First-principles data

When a (0 0 1) slab of anosovite-type Ta3N5 (film thickness 15.4 Å) is calculated with DFT (PBEsol), the mean distance to the nearest neighbour is 1.965 Å, the distance between the film's outermost nuclei is 14.15 Å and the shortest distance between two atoms is 1.842 Å.